| Formula | System | Functional | Remark | Reactive adsorption energy E_ads vs. gas-phase adsorbate (more negative = stronger binding) [eV] |
|---|---|---|---|---|
| HCl bound to hydroxylated α-Al2O3(0001), areal density of bridging OH 15.3/nm² | coverage 0.73 per nm², reacted: split into Cl (unbound) and H (on O), 1 Cl-H bond opened | HSE06-D3//r2SCAN+rVV10 | not checked against measurements; other products may be lower | -1.07 |